Simulation summary

## monoclinic La8RuIn2 in C2/m, monoclinic
DFT (r2SCAN) results
mean Bader basin volume (La): 29.4 Å³
mean Bader basin volume (Ru): 32.0 Å³
mean Bader basin volume (In): 40.8 Å³

## tetragonal Lu2MnO2Se2 in P-4m2, tetragonal
DFT (r2SCAN) results
net magnetic moment: 0.00 μB/atom